Calculated properties

amorphous InGaZnO4 (cooled at 270 K/ps), In atom (bonded to 6 O; 2.03 Å from the defect) at an O vacancy (charge +2; the missing O was bonded to 3 In and 1 Ga; nearest metals In at 2.0 Å, In at 2.2 Å, Ga at 2.8 Å, In at 2.8 Å and In at 3.5 Å) by DFT (r2SCAN) (remark: not checked against measurements; a learned potential made the glass; the structure isn't a minimum in HSE06; includes a lasting rearrangement of the glass; without the cell's charged background, about 0.2 eV higher per unit of positive charge; with the core hole its sign may differ) => initial-state In 1s binding-energy shift (relative to its element's mean in the defect-free film) 0.10 eV, initial-state In 1s binding-energy shift (relative to the same atom without the defect) -0.06 eV